Ca4Si2Se7S (Pm, no. 6), under biaxial strain of +0.8% in the (100) plane / r²SCAN+D4 / mean electronic dielectric constant ε_∞: 5.321 / zero-frequency electronic refractive index (directional average): 2.307
Mo2YLaN6 (Amm2, no. 38), ε_biax = -2.25% in the (010) plane, all other strains zero / r²SCAN (remark: doubtful) / mean electronic dielectric constant ε_∞: 8.812 / zero-frequency electronic refractive index (directional average): 2.968
Sc2PbTiO6 (R3) / AM05 / mean electronic dielectric constant ε_∞: 6.159 / zero-frequency electronic refractive index (directional average): 2.482 / extraordinary minus ordinary refractive index: -0.089
GaInCdSe2Te2 (C2, no. 5) / GGA-PBEsol (remark: doubtful) / mean electronic dielectric constant ε_∞: 9.060 / zero-frequency electronic refractive index (directional average): 3.010
BiSbSiO5 (Cm, no. 8) / r²SCAN / mean electronic dielectric constant ε_∞: 4.439 / zero-frequency electronic refractive index (directional average): 2.107
InLaTe2 (R3m, no. 160), +2% [11-20] uniaxial strain, lateral dimensions fixed / GGA-PBEsol (remark: doubtful) / mean electronic dielectric constant ε_∞: 11.79 / zero-frequency electronic refractive index (directional average): 3.434
cubic YOH (F-43m, no. 216) / LDA / mean electronic dielectric constant ε_∞: 4.939 / zero-frequency electronic refractive index (directional average): 2.222 / extraordinary minus ordinary refractive index: 0.000
CdZn4Te5 (P3m1) / GGA-PBEsol (remark: doubtful) / mean electronic dielectric constant ε_∞: 8.813 / zero-frequency electronic refractive index (directional average): 2.969